Within optB88-vdW//rev-vdW-DF2, Sc(MeCp)3 adsorbed on Al/Sc-terminated Al3Sc(111) precovered with 6.9 CH3 per nm² (2.03 nm² cell) (remark: the same calculation in rev-vdW-DF2 missed its lab check on clean surfaces) is found to have an adsorption energy (negative if bound) of -0.81 eV.
a Ga dangling bond (backed by two As and one O) near the interface of Al2O3 on cation-terminated In0.5Ga0.5As(001) (0.5 Å into the In0.5Ga0.5As from interface 2, the lower cation-terminated (001) face of In0.5Ga0.5As against Al2O3, total charge 0, reaction: Ga-Cl + H2O → Ga-OH + HCl) was studied in DFT (r2SCAN) (remark: one path at one site in one model; only H's modes are counted; not checked against measurements), where its zero-point correction to the forward barrier (with hydrogen) equals -0.139 eV, its zero-point correction to the forward barrier (with deuterium) equals -0.099 eV, its zero-point correction to the reverse barrier (with hydrogen) equals -0.016 eV, its zero-point correction to the reverse barrier (with deuterium) equals -0.011 eV, its zero-point correction to the reaction energy (with hydrogen) equals -0.124 eV and its zero-point correction to the reaction energy (with deuterium) equals -0.087 eV.
Within HISS, a vanadium-on-Sn substitution in rutile SnO2 (space group P4_2/mnm) (total magnetic moment 1 μB for q = +2 and 0 μB for q = +1) (remark: such values missed their lab check) is found to have a relaxation energy (charge +2, from the geometry of charge +1) of 1.54 eV, a Huang Rhys factor (charge +2, from the geometry of charge +1) of 49, an effective phonon energy (charge +2, along the +2/+1 configuration coordinate) of 28 meV, a relaxation energy (charge +1, from the geometry of charge +2) of 1.42 eV, a Huang Rhys factor (charge +1, from the geometry of charge +2) of 46 and an effective phonon energy (charge +1, along the +2/+1 configuration coordinate) of 27 meV.
an O vacancy decorated with 2 H atoms in the interfacial region of orthorhombic Hf0.5Zr0.5O2(100) on amorphous SiO2 (within orthorhombic-phase Hf0.5Zr0.5O2 at a distance of 3.0 Å from interface 1) was studied in hybrid DFT (HSE06) (remark: one site in one model; shallow levels aren't counted; the passivant doesn't stay bonded at the defect; a nearby site is lower; a lower state of another sort isn't counted; its depth differs with its charge), where its stable charge with the Fermi level at the VBM of orthorhombic Hf0.5Zr0.5O2 equals 4 e and its stable charge with the Fermi level at the CBM of orthorhombic Hf0.5Zr0.5O2 equals -2 e.
The reaction N-H* + SiHMe3 → N-SiMe3* + H2 (first ligand exchange) on β-Si3N4(0001) with 6.0 NH2 and 6.0 NH per nm² (1.50 nm² cell) was studied in rev-vdW-DF2//r2SCAN+rVV10 (remark: r2SCAN+rVV10 missed its lab check on barriers), where its activation barrier (from the adsorbed state) equals 1.79 eV, its transition-state energy (relative to the separated reactants) equals 1.45 eV, its reverse barrier (from the adsorbed products) equals 2.21 eV and its overall barrier (largest rise from any state to a later one, desorption included) equals 1.79 eV.
Within HSE06 ΔSCF on r2SCAN geometries, interstitial O next to a Ta-on-Hf substitution in HfZrO4 (space group Pc) (polar orthorhombic phase, Hf and Zr in alternate (001) planes, charge +1, on the O site with 2 Zr at 2.04 to 2.16 Å and 1 Hf at 2.13 Å, atom: O with 1 O at 1.45 Å, 2 Zr at 2.10 to 2.14 Å and 1 Hf at 2.70 Å, part of the defect) (remark: such values missed their lab check) is found to have a core-level O 1s binding-energy shift (relative to the mean over O's sites in the perfect crystal) of 2.54 eV.
Within rev-vdW-DF2, the band of the bend of OH bonded to two Al and Ru (the higher in wavenumber of 2 such; one mode per cell) at the reacting site after the step Ru(dmbd)(CO)3 → Ru(dmbd)(CO)2* + CO (dmbd = 2,3-dimethylbutadiene) on hydroxylated α-Al2O3(0001) surface with 15.3 bridging OH groups per nm² (A_cell = 1.4 nm²) (remark: not checked against measurements; the product may have lower forms) is found to have an infrared intensity (per cell, field normal to the surface) of 36 km/mol.
Within binary-encounter-Bethe (BEB) theory on G0W0 levels//ωB97X-D3(BJ), gaseous AlMe(acac) (name: (acetylacetonato)(methyl)aluminium) (remark: not checked against measurements) is found to have a total electron-impact ionization cross section at 8 eV of 0.436 Å², a total electron-impact ionization cross section at 10 eV of 0.993 Å², a total electron-impact ionization cross section at 12 eV of 1.93 Å², a total electron-impact ionization cross section at 15 eV of 3.95 Å², a total electron-impact ionization cross section at 20 eV of 8.55 Å² and a total electron-impact ionization cross section at 30 eV of 15.3 Å².
the gas-phase formation of SiBr2F2 and HBr from SiBr3F and HF by protonolysis was studied in r2SCAN-D4//ωB97X-D3(BJ) (remark: the same calculation in ωB97M-V missed its lab check on activation energies), where its activation enthalpy at 298 K (from separated reactants, singlet path) equals 93.3 kJ/mol.
The reaction Se-Se + HBr → Se-Br + H-Se of one molecule with one Se-Se bond in amorphous phase of GeSe2 (for the bond with the lowest-energy transition state found) was studied in rev-vdW-DF2 on r2SCAN+rVV10 geometries (remark: barely checked against measurements; a learned potential made the glass; probably about 0.2 eV too low, to judge by coupled cluster on molecules), where its activation barrier (from the molecule's lowest state beside the bond) equals 1.05 eV.
Hf0.5Zr0.5O2 in the orthorhombic Pbcn structure with 3.12% Ba and 6.25% Ta substitution on the cation sublattice (zero external stress, random alloy modelled by one Zr15Hf14Ta2BaO64 SQS) was studied in DFT (r2SCAN) (remark: not checked against measurements), where its shortest edge of the pseudocubic cell equals 4.955 Å, its middle edge of the pseudocubic cell equals 5.243 Å and its longest edge of the pseudocubic cell equals 5.756 Å.
Within harmonic transition-state theory on rev-vdW-DF2, the reaction HfCp(NH)Cl3* → Hf(HCl)CpNCl2* on Hf/N-terminated HfN(100) (remark: this method missed its lab check on barriers; probably too high; no saddle, and the path may rise further) is found to have a log10 of the forward rate constant in s⁻¹ (200 °C) of -17.3, a log10 of the forward rate constant in s⁻¹ (300 °C) of -11.6 and a log10 of the forward rate constant in s⁻¹ (400 °C) of -7.6.